Calculated properties

[PBEsol] CuIn in Imma: cell volume per atom = 17.2 Å³/atom
[r2SCAN] NbTaP2 in Imm2, No. 44, biaxially strained by +1.2% in the (010) plane: lowest zone-center optical phonon frequency (negative if imaginary) = 156.8 1/cm
[PBEsol] Zn4Ni in I4/mmm, No. 139: lowest zone-center optical phonon frequency (negative if imaginary) = 73.01 1/cm
[r2SCAN] IrMoSi in F-43m, No. 216, in the unit cell of MoCoSi: DOS within ~0.2 eV of EF = 0.580 states/eV per atom, ⟨vF⟩ = 4.877 10⁵ m/s